Simulation summary

When Al3Sc (Pm-3m) (L12-ordered, fully relaxed [210] tensile test) is calculated with r²SCAN (remark: this method missed its lab check), the tensile σ_ideal (first true-stress peak) is 12.3 GPa and the ideal strength normalized by Young's modulus is 0.063.
We ran r²SCAN on Si3Ge (P-4m2) with Tl on 4.17% of the Si sites (1.5×10²¹ cm⁻³) (ordered alloy, periodic array of neutral dopants, site beside 2 Si and 2 Ge, at the undoped r2SCAN lattice, site symmetry mm2, no spin-orbit coupling) (remark: not checked against measurements; another form is close in energy, and other methods may prefer it) and found that its free-hole density normalized to the dopant density (p/N_dop) is 1.
When a self-supporting film (orientation (0001), thickness 2.9 nm) of Re (P63/mmc) (13-atomic-layer-thick film) is calculated with PBEsol on rescaled r²SCAN geometries (remark: this method missed its lab check on elements' work functions), the electron work function is 5.03 eV.
We ran harmonic transition-state theory on RPBE//rev-vdW-DF2 on acac(ads) + CH3OH(ads) → Hacac(ads) + CH3O(ads) on Rh(100) (Hacac: acetylacetone (enol), acac: acetylacetonate) (remark: close to its periodic image, so may depend on the cell's size; a lower minimum lies just before the saddle) and found that its common logarithm of the rate constant of the forward reaction in s⁻¹ per site, at 200 °C and unit coverages is 6.7, its common logarithm of the rate constant of the forward reaction in s⁻¹ per site, at 300 °C and unit coverages is 7.4 and its common logarithm of the rate constant of the forward reaction in s⁻¹ per site, at 400 °C and unit coverages is 7.9.
When the reaction Zr(SCH3)3* + CH3SH(g) → Zr(SCH3)4* + H* (on O) at a top Zr atom (originally bonded to 6 O) on bare monoclinic ZrO2(-111) (1.33 nm² cell) is calculated with ωB97M-V//r²SCAN+rVV10 (remark: not checked against measurements; a state may be metastable), the reaction energy of the ligand's uptake is -0.91 eV.
When a self-supporting film (orientation (100), thickness 1.67 nm) of PtAl2 (Fm-3m) (11 atomic planes, both outermost planes Al, [001] transport at 300 K) is calculated with RPBE on rescaled r²SCAN geometries (remark: not checked against measurements), the Sharvin conductance per unit width is 17.0 G₀/nm, the area-specific ballistic conductance G_bal/A is 0.776 ×10¹⁵ S/m², the ballistic conductance per unit area relative to bulk is 0.864 and the σ/σ_bulk (same constant τ) is 0.786.
We ran r²SCAN on a self-supporting film (orientation (110), thickness 1.19 nm) of ZrSi2 (Cmcm) (20 atomic layers, symmetric Si termination, as-cut d_12 = 0.37 Å to the subsurface Si layer, T = 300 K, I ∥ [1-10]) (remark: not checked against measurements) and found that its conductance per unit width in the ballistic limit (Fermi energy shifted by -0.2 eV) is 3.40 G₀/nm, its conductance per unit width in the ballistic limit (Fermi energy shifted by -0.1 eV) is 3.27 G₀/nm, its conductance per unit width in the ballistic limit (Fermi energy shifted by +0.1 eV) is 3.72 G₀/nm and its conductance per unit width in the ballistic limit (Fermi energy shifted by +0.2 eV) is 3.65 G₀/nm.
When an isolated Co adatom on Mg(0001) is calculated with transition-state theory on RPBE with r²SCAN+rVV10's prefactor (remark: the same calculation in r2SCAN+rVV10 missed its lab check on barriers; may be too low, as the atom has already sunk at this saddle; the prefactor is assumed, and may be tenfold off), the rate per path of the adatom exchange mechanism with a surface-layer atom at 25 °C is 320000 s⁻¹, the rate per path of the adatom exchange mechanism with a surface-layer atom at 100 °C is 7.6e+06 s⁻¹, the rate per path of the adatom exchange mechanism with a surface-layer atom at 250 °C is 2.8e+08 s⁻¹ and the rate per path of the adatom exchange mechanism with a surface-layer atom at 400 °C is 2.1e+09 s⁻¹.
When an In atom (neighbours O at 2.10, 2.11, 2.12, 2.18 and 2.19 Å; nearest metal Zn at 3.03 Å; 5.19 Å from the defect) at an O vacancy with one H 2.5 Å away (charge 0; as H on metal; the missing O was bonded to 1 In, 1 Ga and 2 Zn; the metals nearest to the vacant site are Ga at 1.8 Å, Zn at 2.1 Å, In at 2.4 Å, Zn at 2.5 Å and Ga at 3.3 Å) in a-InGaZnO (In:Ga:Zn = 1:1:4) is calculated with r²SCAN (remark: not checked against measurements; a learned potential made the glass; this method's Ga and In couplings were 30 to 70% too small in two measured radicals; the isotropic part lacks core polarization; this form is never the stable one in HSE06), the ¹¹⁵In isotropic hyperfine coupling constant is 44.3 MHz, the principal hyperfine parameter A_ii of ¹¹⁵In (smallest in magnitude) is 43.0 MHz, the ¹¹⁵In hyperfine coupling tensor principal component (intermediate in magnitude) is 43.2 MHz and the ¹¹⁵In HFCC (largest-magnitude principal component) is 46.7 MHz.
We ran GGA-PBEsol on the band of the symmetric Ru-C stretch of CH3 bonded to three Ru (one mode per cell) at the reacting site after the step AlMe3 → AlMe2* + Me* on Ru(0001), with a quarter layer of O in hcp hollows (2×2) (1.0 nm² cell) (remark: not checked against measurements; the product may have lower forms) and found that its per-cell infrared absorption intensity for light polarized normal to the surface is 0.2 km/mol.
When gaseous GeCp2 (name: bis(cyclopentadienyl)germanium) is calculated with binary-encounter-Bethe (BEB) theory on Hartree-Fock orbitals with an ωB97M-V threshold (remark: this method missed its lab check), the peak value of the total electron ionisation cross-section Q_ion is 25.8 Å².
When one impact of a neutral 50 eV Ar atom on bare W(110) (incident along the normal, aimed at a point 0.1 Å from the middle of the widest gap between the top atoms, on a line that passes 1.57 Å from W at the top and 1.73 Å from W at the top, slab at 0 K, depths below the host's highest atom, negative above it) is calculated with r²SCAN molecular dynamics (remark: one trajectory, not a mean), the nearest-neighbor distance of the projectile at t = 28.1 fs is 1.71 Å, the nearest-neighbor distance of the projectile at t = 34.8 fs is 1.71 Å, the nearest-neighbor distance of the projectile at t = 39.3 fs is 1.48 Å, the nearest-neighbor distance of the projectile at t = 61 fs is 2.00 Å, the nearest-neighbor distance of the projectile at t = 93 fs is 2.82 Å and the nearest-neighbor distance of the projectile at t = 112.5 fs is 3.31 Å.
When the gas-phase dissociative electron attachment e⁻ + La(NH2)(OiPr)2 → La(NH2)(OiPr)⁻ + OiPr is calculated with PBE0-D3(BJ)//ωB97X-D3(BJ) (remark: not checked against measurements), the thermodynamic threshold (T = 0 K) is 3.99 eV.
We ran harmonic transition-state theory on rev-vdW-DF2 on the formation of 2 NH2* from N2H4* on Mo(110) at a precoverage of 3.6 PF3 nm⁻² (supercell area of 1.12 nm²) (remark: this method missed its lab check on clean surfaces' barriers) and found that its log10(k_f/s⁻¹) at 200 °C is 9.8, its log10(k_f/s⁻¹) at 300 °C is 10.5, its log10(k_f/s⁻¹) at 400 °C is 10.9 and its log₁₀(k_−1/s⁻¹), reverse step, per site with θ = 1 for each reacting adsorbate, T = 300 °C is -10.8.
When an O atom (neighbours Ga at 1.81 Å (which has 4 O), Zn at 2.00 Å (4 O), In at 2.08 Å (5 O); 2.46 Å from the defect) at an O vacancy (charge +2; the missing O was bonded to 1 In, 1 Ga and 1 Zn; nearest metals In at 2.2 Å, Ga at 2.5 Å, Zn at 2.7 Å, Zn at 2.7 Å and In at 3.5 Å) in a-InGaZnO (In:Ga:Zn = 3:2:1) is calculated with LAK ΔSCF on r²SCAN geometries (remark: not checked against measurements; a learned potential made the glass; without the cell's charged background, about 0.2 eV higher per unit of positive charge), the O 1s XPS binding energy shift vs. the mean over O atoms in the defect-free film is 0.41 eV.
We ran r²SCAN on a magnesium dopant on a hafnium site paired with the copper interstitial (Mg(Hf)–Cu(i)) in monoclinic HfO2 (P21/c) (net charge -1 e) and found that its Bader charge on a single Hf atom at 4.2 Å from the defect centre is 2.65 e.
We ran HISS on an As vacancy near the interface of HfO2 on Ga-terminated GaAs(001) (7.6 Å into the GaAs from interface 1, the upper cation-terminated (001) face of GaAs against HfO2, at a site bonded to 4 Ga) (remark: one site in one model; shallow levels aren't counted; the defect moves or rebonds away from this site) and found that its most stable defect charge state with the Fermi energy at the valence-band maximum of GaAs is 3 e and its q(E_F = E_CBM), GaAs is -3 e.
When the Zr(C2H4)I3* → ZrI3* + C2H4* step on Al-terminated D0₂₃ ZrAl3(110) is calculated with optB88-vdW//rev-vdW-DF2 (remark: the same calculation in rev-vdW-DF2 missed its lab check; no saddle was found on the path), the E_a along the proposed path (from the adsorbed reactant) is 0.53 eV.
We ran r²SCAN+rVV10 on the band of the O-H stretch of hydrogen-bonded OH bonded to Si (the higher in wavenumber of 2 such; one mode per cell) at the reacting site after the step Sn-O-H* + HfCl4 → Sn-O-HfCl3* + HCl (earlier: SnCl4 binds at O-H and loses Cl as HCl, then H2O replaces the grafted group's Cl with OH, releasing HCl (three times)) on α-cristobalite SiO2(101) with 4.9 single silanols per nm² (1.6 nm² cell) (remark: such values missed their lab check in r2SCAN+rVV10; the product may have lower forms) and found that its harmonic wavenumber is 3672 cm-1 and its harmonic frequency with H replaced by D is 2674 cm-1.
We ran r²SCAN+rVV10//rev-vdW-DF2 on the reaction Ir(EtCp)(cod)* → Ir(cod)* + (EtCp)* on Ir(211) precovered with 7.7 CO per nm² (1.82 nm² cell, cod: 1,5-cyclooctadiene) (remark: the same calculation in rev-vdW-DF2 missed its lab check on clean surfaces' barriers; DFT didn't follow the whole path) and found that its forward activation barrier from the adsorbed reactant is 0.91 eV.
We ran r²SCAN+rVV10//rev-vdW-DF2 on the surface reaction CH2C(O)CHCC_ads → CHC(O)CHCC_ads + H_ads on RuAl(110), Al/Ru termination (remark: the same calculation in rev-vdW-DF2 missed its lab check; the slab's lower magnetic state isn't used) and found that its forward activation barrier from the adsorbed reactant is 0.69 eV.
We ran DD-PBE0 on HSE06 geometries on N on O's site next to a vacancy of O in θ-Al2O3 (C2/m) (charge 0, spin 1/2, on the O site with 3 Al at a mean 1.83 Å and the O site with 4 Al at a mean 1.93 Å, about Cs symmetry, nucleus: O with 3 Al at 1.75 to 1.87 Å, 3.41 Å from the atom with the most spin, mean of 2 alike) (remark: this charge is never the stable one) and found that its a_iso(¹⁷O) is -8.52 MHz, its anisotropic part b of the ¹⁷O hyperfine interaction (A∥ = a_iso + 2b) is -2.00 MHz, its ¹⁷O quadrupolar coupling constant C_Q is 4.00 MHz and its spin density integrated over the atom's Voronoi cell is 0.018 electrons.
When gaseous LaCl2(NEt2) (name: dichloro(diethylamido)lanthanum) is calculated with G0W0@ωB97X-D3(BJ)//ωB97X-D3(BJ) (remark: not checked against measurements), the binding energy of occupied level 13, counted from the highest, with levels of like energy grouped is 15.9 eV, the binding energy of occupied level 14, counted from the highest, with levels of like energy grouped is 16.3 eV, the binding energy of occupied level 15, counted from the highest, with levels of like energy grouped is 19.0 eV, the binding energy of occupied level 16, counted from the highest, with levels of like energy grouped is 20.9 eV, the binding energy of occupied level 17, counted from the highest, with levels of like energy grouped is 22.6 eV and the binding energy of occupied level 18, counted from the highest, with levels of like energy grouped is 22.9 eV.
When arsenic on a lattice site paired with selenium on a lattice site (As(Si)–Se(Si)) in diamond cubic Si (lowest formation energy configuration for each q) is calculated with r²SCAN, the lowest eigenvalue of the elastic dipole tensor in charge state 0 (positive for lattice expansion) is 1.5 eV, the median of the three elastic dipole tensor eigenvalues for the defect with charge 0 (positive when the crystal tends to expand) is 1.5 eV and the P_1 in the 0 charge state (elastic dipole principal values ordered P_1 ≥ P_2 ≥ P_3, positive for dilatation of the crystal) is 11.1 eV.